Within harmonic transition-state theory on r2SCAN+rVV10//rev-vdW-DF2, the decomposition of surface-bound HCOOH to surface-bound COOH and H on Mo(110) with 5.3 coadsorbed Br atoms per nm² (supercell area of 1.12 nm²) (remark: the same calculation in rev-vdW-DF2 missed its lab check on clean surfaces' barriers; the barrier may be too high, as the path starts above the reactants' lowest state; the layer rearranges into a higher form than its reference, and a lower one may exist; any barrier to entering the layer is left out) is found to have a log10 of the reaction probability per collision from the gas (300 °C, if the layer doesn't block it) of 0.0.